Calculated properties

At the r2SCAN+rVV10 level, a free-standing (01-11) film of 6 cation layers cut from hexagonal (P-3m1) La2O3 (indexed using lattice parameters 3.9, 3.9 and 6.1 Å, 2×1 simulation cell, 3 HCl per 55 Å² added to each of the two surfaces) (remark: not checked against measurements) shows a surface excess stress parallel to the cell edge of length 7.86 Å (positive values indicate tension) of -0.56 N/m, a τ⊥ (surface stress normal to the 7.86 Å cell edge, tension positive) of -1.35 N/m and a surface shear stress magnitude along the 7.86 Å cell vector of 0.07 N/m.